First-principles data

trigonal V2N (space group P-31m), Fe impurity, Δμi ≤ 0 and vacancy E_f ≥ 0 as the only bounds on the rich limits, no limits from other compounds | r²SCAN (remark: this method missed its lab check) | equilibrium activation energy Q for diffusion via V vacancies in the V-rich limit, measured from its lowest-energy site 5.05 eV | equilibrium activation energy Q for diffusion via V vacancies in the N-rich limit, measured from its lowest-energy site 3.41 eV